First-principles data

When Cd₂HgZn₃S₆ (P3m1, #156) (biaxial ε∥ = +1%, (101̄0) plane) is calculated with DFT-HSE06, the theoretical energy band gap is 1.79 eV.

When Ti2NiAu (P4mm) (-2.4% biaxial strain in the (100) plane) is calculated with DFT-r2SCAN, the volume is 14.8 Å³/atom.

We ran rVV10 on VPt₂S₃Se₃ (P3m1, #156) and found that its density of states within about 0.2 eV of the Fermi energy is 0.318 states/eV per atom, its spin polarization near the Fermi level is 68.98 %, its Hill-averaged shear modulus GH is 26.09 GPa, its Young's modulus E in the Hill approximation is 66.58 GPa, its elastic modulus C11 is 139.3 GPa and its elastic modulus C12 is 54.88 GPa.

When CdZn₂WAs₄ (I4̄2m, #121) (cell parameters taken from MgZn₂WAs₄) is calculated with MACE-MPA-0 (machine-learned potential), the softest optical mode frequency at q = 0 (negative if unstable) is 32.62 cm-1.

When Y2Si3 (Fdd2) (on the lattice of Sc2Si3) is calculated with DFT-PBEsol, the density of states within about 0.2 eV of the Fermi energy is 0.316 states/eV per atom.

We ran DFT-PBEsol on MgTiIrGa (F4̄3m, #216) and found that its elastic modulus C44 is 116.2 GPa and its Poisson's ratio (Voigt–Reuss–Hill average) is 0.332.

When HfVW (P3m1) is calculated with WC, the density of states within about 0.2 eV of the Fermi energy is 1.164 states/eV per atom and the Fermi velocity averaged over the Fermi surface is 2.872 10⁵ m/s.

When Ni₄MgSb (C2/m, #12) is calculated with DFT-PBEsol, the ΔEf is -0.11 eV/atom.

We ran WC on Ag₄ZrTe₃S (Cm, #8) (remark: doubtful: it includes the strain energy of another functional's geometry) and found that its ΔEf is -0.28 eV/atom.

When GaAlB₃N₅ (R3m, #160) is calculated with DFT-r2SCAN, the softest optical mode frequency at q = 0 (negative if unstable) is 133.0 cm-1, the mean κ_lat (T = 300 K) is 42.98 W/m-K, the lattice thermal conductivity κ⊥ (normal to c) at 300 K is 54.51 W/m-K and the Tr(κL)/3 at 300 K with zero isotopic mass variance is 45.20 W/m-K.

When layered hexagonal MgMoN₂ (-1% [0001] uniaxial strain) is calculated with DFT-HSE06, the theoretical energy band gap is 1.17 eV.

We ran r2SCAN+rVV10 on HfVPtS6 (P3m1) (on the lattice of HfNbPtS6) and found that its average nearest-neighbor distance is 2.442 Å and its mean distance between the vanadium site and the 6 closest atoms is 2.423 Å.

We ran vdW-DF3-opt2 on Ba₄NaCuO₆ (C2/m, #12) (remark: doubtful) and found that its hole effective mass (harmonic mean over directions) is 1.196 mₑ.

We ran DFT-r2SCAN on V4CN (C2/m) (on the lattice of Ta4CN) and found that its theoretical energy band gap is 0.00 eV.

When Mg₃Zn₂S₃Se₂ (Cm, #8) is calculated with DFT-r2SCAN, the hole effective mass (harmonic mean over directions) is 0.582 mₑ, the highest Γ-point phonon frequency of the simulation cell is 364.3 cm-1 and the alloy formation enthalpy from the Cm parent compounds Zn₅S₃Se₂ and Mg₅S₃Se₂ is 20.34 meV atom⁻¹.

When SrCdOSe (P6₃mc, #186) is calculated with DFT-r2SCAN, the static εr is 10.6.

We ran DFT-PBEsol on Au₃In (P4/mmm, #123) and found that its ΔEf is -0.10 eV/atom.

We ran DFT-PBEsol on Hf₃Al₂B₄ (R32, #155) (-0.8% [11̄00] uniaxial strain) and found that its density of states within about 0.2 eV of the Fermi energy is 0.129 states/eV per atom, its E_strained − E_unstrained is 0.704 meV atom⁻¹ and its tension-positive uniaxial stress is -2.327 GPa.

We ran SCAN on SnSiGe₂ (P4̄m2, #115) (under biaxial strain of -2.25% in the (001) plane, other dimensions fixed) and found that its theoretical minimum direct energy gap is 0.473 eV.

We ran DFT-r2SCAN on In2Ga2As3Sb (P3m1) (at 0.5 GPa) and found that its lattice parameter a is 4.215 Å, its c-axis lattice parameter is 14.02 Å, its theoretical density is 5.509 g/cm^3, its average nearest-neighbor distance is 2.547 Å, its shortest In nearest-neighbour distance is 2.607 Å and its longest In bond length in the first coordination shell is 2.811 Å.

We ran DFT-r2SCAN on HZO (HfZrO₄) (Pc, #7) (biaxial ε∥ = -0.5%, (001) plane) (remark: without LO-TO splitting) and found that its highest Γ-point phonon frequency is 740 cm-1.

When Li₂PbGeSe₄ (I4̄2m, #121) is calculated with DFT-r2SCAN, the theoretical energy band gap is 1.92 eV.

We ran DFT-PBEsol on SbTaO₄ (Pnc2, #30) and found that its highest Γ-point phonon frequency of the simulation cell is 803.6 cm-1.

When ZnSb2Se (R3m) (on the lattice of ZnSb2Te) is calculated with rVV10 (remark: without LO-TO splitting), the highest Γ-point phonon frequency is 183 cm-1.